First-principles data

HISS gives a Si dangling bond (backed by three Si) near the interface of HfO2 on Si(001) (0.7 Å into the Si from interface 2, the lower (001) face of Si against HfO2, total charge 0, reaction: Si-H + NH3 → Si-NH2 + H2) (remark: one path at one site in one model; an end point may not be fully relaxed; more than one step, with one saddle converged; not checked against measurements) an E$_{TS}$ − [E(neutral passivated site) + E(NH$_{3}$, gas)] of 0.74 eV.